First-principles data

* an As vacancy near the interface of Al2O3 on As-terminated GaAs(001), 0.7 Å into the GaAs from interface 1, the upper As-terminated (001) face of GaAs against Al2O3, at a site bonded to 2 Al + 2 Ga: r2SCAN meta-GGA (remark: one site in one model; shallow levels aren't counted; includes a wider rearrangement of the stack; the defect moves or rebonds away from this site) stable charge state at the VBM of GaAs 0.00 e, stable defect charge state at E$_F$ = E$_C$ of GaAs -1 e